Computed values

Formula & Space group & System & Functional & Mean outward shift of the defect site's first shell of neighbours [Å] & Largest shift of a host atom [Å] \\
\hline
Mn$_2$IrFe & Fm$\bar{3}$m, #225 & neutral Ir on the Fe site, supercell size: 32 atoms & DFT-PBE & 0.057 & 0.057 \\
In$_3$P$_2$As & I$\bar{4}$m2, #119 & neutral vacant As site, supercell size: 30 atoms & DFT-PBE & -0.335 & 0.404 \\
TiTaCN & P4/mmm, #123 & neutral vacant Ta site, supercell size: 32 atoms & DFT (r2SCAN) & 0.019 & 0.130 \\
SnCSi$_6$ & P$\bar{4}$2m, #111 & neutral vacant C site, supercell size: 32 atoms & DFT-PBE & -0.009 & 0.407 \\
Sn$_3$HfO$_8$ & P2/m, #10 & neutral vacant O site (site 4 of 4), supercell size: 24 atoms & DFT-PBE & 0.012 & 0.207 \\
Ni$_2$CoSi$_6$ & Immm, #71 & neutral vacant Ni site, supercell size: 36 atoms & DFT-PBEsol & -0.110 & 0.126 \\
ordered Ge$_{0.75}$Si$_{0.25}$ & P$\bar{1}$, #2 & neutral vacant Ge site (next to 2 Ge and 2 Si), supercell size: 32 atoms & DFT (r2SCAN) & -0.243 & 0.352 \\
TiHf$_2$CN$_2$ & P$\bar{3}$m1, #164 & neutral vacant C site, supercell size: 24 atoms & DFT-PBE & 0.050 & 0.051 \\